DFT results

When Ni2In3 (P-3m1) (uniaxially strained by -1.2% along [0001]) is calculated with GGA-PBEsol (remark: doubtful), the energy relative to the unstrained cell is 1.611 meV/atom.
When RuCoNi2Si8 (R-3m) (-3% uniaxial strain along [1-100]) is calculated with MACE-MPA-0 (machine-learned potential), the energy relative to the unstrained cell is 3.756 meV/atom and the uniaxial stress, positive in tension is -2.949 GPa.
When Pb6CdS7 (I4/mmm) ((001) biaxial strain, ε = +1%) is calculated with r²SCAN, the energy relative to the unstrained cell is 1.981 meV/atom and the mean in-plane stress, positive in tension is 1.282 GPa.
We ran r²SCAN on beta-mercury sulfide (uniaxially strained by -1.2% along [111]) and found that its energy relative to the unstrained cell is 0.704 meV/atom and its uniaxial stress, positive in tension is -0.710 GPa.
We ran r²SCAN on V3Co (Pm-3n) (+3% uniaxial strain along [110], other dimensions held) and found that its energy relative to the unstrained cell is 12.40 meV/atom and its uniaxial stress, positive in tension is 10.43 GPa.
When LuScCu2O2Se2 (P4mm) (uniaxially strained by -3% along [110]) is calculated with SevenNet-0+D3(BJ) (machine-learned potential), the energy relative to the unstrained cell is 5.825 meV/atom and the uniaxial stress, positive in tension is -4.277 GPa.
When mercuric chloride (HgCl2) (Pnma) ((100) biaxial strain, ε = +1.5%) is calculated with rev-vdW-DF2, the energy relative to the unstrained cell is 0.845 meV/atom and the mean in-plane stress, positive in tension is 0.323 GPa.
We ran PET-OMat-S (machine-learned potential) on Ti3Mo5 (P4/mmm) ((110) biaxial strain, ε = +2.4%) and found that its energy relative to the unstrained cell is 9.724 meV/atom and its mean in-plane stress, positive in tension is 4.169 GPa.
When Hf4MoSi3 (I4/mcm) ((110) biaxial strain, ε = +1.6%) is calculated with SevenNet-0 (machine-learned potential), the energy relative to the unstrained cell is 5.980 meV/atom and the mean in-plane stress, positive in tension is 3.470 GPa.
When SrIr3Ga2 (P6/mmm) (+3.38% shear strain between [1-100] and [11-20]) is calculated with GGA-PBEsol, the energy relative to the unstrained cell is 5.171 meV/atom and the shear stress is 2.772 GPa.
We ran PET-MAD-S 1.6 (machine-learned potential) on Lu6O3N2 (C2/m) ((100) biaxial strain, ε = +0.75%) and found that its energy relative to the unstrained cell is 1.585 meV/atom and its mean in-plane stress, positive in tension is 2.267 GPa.
When Mg2Hf2Pt4SbAs3 (C2) ((001) biaxial strain, ε = -0.8%) is calculated with GGA-PBEsol, the energy relative to the unstrained cell is 1.507 meV/atom and the mean in-plane stress, positive in tension is -1.530 GPa.